r²SCAN run on ScLaS3 in Pnma, No. 62, at a temperature of 300 K finished: wavenumber below which modes carry 50% of the heat in a polycrystal with 100 nm grains = 59 1/cm, wavenumber below which modes carry 90% of the heat in a polycrystal with 100 nm grains = 240 1/cm
HSE06+SOC run on Al2Ba3P4 in Pnma, No. 62, electron transport finished: Seebeck coefficient (1e+18 cm⁻³ doping, 600 K) = -671 uV/K, Seebeck coefficient (1e+19 cm⁻³ doping, 600 K) = -474 uV/K, Seebeck coefficient (1e+20 cm⁻³ doping, 600 K) = -283 uV/K, Seebeck coefficient (1e+21 cm⁻³ doping, 600 K) = -113 uV/K
r²SCAN run on Ni2MnIn in Fm-3m finished: vibrational free energy at 50 K = 30 meV atom⁻¹, vibrational free energy at 100 K = 27 meV atom⁻¹, vibrational free energy at 200 K = 9 meV atom⁻¹, vibrational free energy at 298 K = -21 meV atom⁻¹, vibrational free energy at 600 K = -153 meV atom⁻¹, vibrational free energy at 1000 K = -389 meV atom⁻¹
HSE06+SOC run on CaHPO4 in P1, holes (remark: The holes are so heavy that they may hop rather than move in bands, which the calculation assumes) finished: Seebeck coefficient (1e+18 cm⁻³ doping, 600 K) = 782 uV/K, Seebeck coefficient (1e+19 cm⁻³ doping, 600 K) = 584 uV/K, Seebeck coefficient (1e+20 cm⁻³ doping, 600 K) = 385 uV/K, Seebeck coefficient (1e+21 cm⁻³ doping, 600 K) = 182 uV/K
r2SCAN and r2SCAN+rVV10 run on barium oxychloride in P63mc, No. 186 finished: ordinary refractive index = 1.731, refractive index for light polarized along the c axis = 1.735
r²SCAN run on CaBa2Si2O6 in R-3m, No. 166 (remark: has imaginary modes; without LO-TO splitting) finished: highest optical phonon frequency at Γ = 949 1/cm
r2SCAN+U run on V2MnBaK2O8 in P-3m1, No. 164 finished: nearest-neighbour bond length d(V–O) = 1.67 Å, nearest-neighbour bond length d(Mn–O) = 2.17 Å, nearest-neighbour bond length d(K–O) = 2.56 Å, nearest-neighbour bond length d(Ba–O) = 2.85 Å
r²SCAN run on STGS in P321, No. 150, at a temperature of 300 K finished: frequency at which the normalised accumulated lattice thermal conductivity reaches 50% = 52 1/cm, frequency at which the normalised accumulated lattice thermal conductivity reaches 90% = 227 1/cm